Calculated properties

Cu2 Mg1 S3 Se1 Si1 (space group Cm), (001) slab by r2SCAN+rVV10 => surface energy 0.55 J/m2
Na1 Nb1 O3 (space group R-3c), (01-15) slab by r2SCAN => surface energy 0.97 J/m2